Computed values

Calculations on tetragonal GdCu₂I₅ (I4/m) with r²SCAN+rVV10 yield a largest atomic moment of 7.00 μB, a magnetisation of 0.00 T and a lead of parallel spins over the best other order of -2 meV per magnetic atom.

Calculations on EuNiAl4 (Pmma) with r2SCAN yield a largest atomic moment of 6.77 μB, a magnetisation of 0.78 T, a size of the spin polarisation at Fermi level of 54 % and a lead of parallel spins over the best other order of 3 meV per magnetic atom.

With r²SCAN+rVV10, we obtain for ZrRuCl8 (P-1) a net magnetic moment of 0.00 μB/atom.

Calculations on orthorhombic Rb₂Mn₃Te₄ (Ibam) (transition: Néel) with r²SCAN+rVV10 fit to orders, Monte Carlo yield a Néel temperature by the fit to orders of 240 K.

Calculations on trigonal Y₂GeI₂ (P3̄m1) with PBE yield a density of 4.65 g/cm³, an energy above competing phases of -46 meV/atom and a cohesive energy of 4.21 eV/atom.

With r2SCAN, we obtain for orthorhombic InIr₃S₅ (Pmn2₁) a bulk modulus of 142 GPa.

Calculations on orthorhombic Fe₂S (Pnma) with r²SCAN+rVV10 yield a net magnetic moment of 2.00 μB/atom.

Calculations on orthorhombic Tl₂Ca₂O₅ (Cmc2₁) with r2SCAN yield a density of 7.43 g/cm³, an energy above competing phases of -3 meV/atom and a cohesive energy of 4.39 eV/atom.

Calculations on hexagonal K₂CaBi₃ (P6₃/mmc) (NM calculation) with PBE yield a density of 5.67 g/cm³, a cohesive energy of 2.38 eV/atom and a states at Fermi level of 0.26 per eV per atom.

Calculations on triclinic Hg₉O₈Cl₂ (P1̄) with r²SCAN+D4 yield a volume of 18.2 Å³/atom.

With r2SCAN, we obtain for CsAuSb (Cmce) a density of 6.36 g/cm³ and an energy above competing phases of -37 meV/atom.

With a study of an altermagnet's splitting in HSE06 (with r²SCAN+rVV10's k-mesh correction), we obtain for monoclinic RbRu₂O₄F₃ (Cm) a mean altermagnetic splitting in HSE06 of 0.060 eV.